[r2SCAN] HfN2Sc(11-20) surface (#166), slab thickness = 9.5 Å: surface energy = 3.15 J/m²
[optB88-vdW] HfPtTe8Zr2 (#156), neutral Zr vacancy (V_Zr) (site 1 of 2), 36-atom supercell: density of states within about 0.4 eV of the Fermi level = 0.414 states/eV per atom
[r2SCAN] BMo (#11): density of states within about 0.4 eV of the Fermi level = 0.414 states/eV per atom
[HSE06] Ti2CoCu3Al2 (Pm), Ga substituting for Al (5-fold site), 1 in 8: substitution energy = 0.10 eV
[r2SCAN] Y3Au7Ga4 (P-1), neutral Au vacancy (next to 6 Au, 2 Ga and 4 Y), 28-atom cell (remark: doubtful: a label or description may not fit the structure that was computed): mean outward shift of the defect site's first shell of neighbours = -0.213 Å
[LDA] ZrP2O6F2 (P-3m1), sheet, 3 layers: ionization energy = 8.24 eV
[r2SCAN] NaO6SrTa2 (#65), neutral O vacancy (V_O) (site 1 of 3), relative to the pure elements, supercell of 30 atoms: formation energy = 6.95 eV
[r2SCAN] Ba3I2Si(010) surface (#70), slab thickness = 10.4 Å: calculated smallest direct gap = 0.548 eV